First-principles data

- HfC in Fm-3m, F trapped at a vacancy of C: RPBE on rescaled r2SCAN geometries (remark: not checked against measurements) log10 of the vacancy concentration per host atom required to trap 50% of the F at 100 °C -59.3, log10 of the vacancy concentration per host atom required to trap 50% of the F at 400 °C -32.5, log10 of the vacancy concentration per host atom required to trap 50% of the F at 800 °C -20.0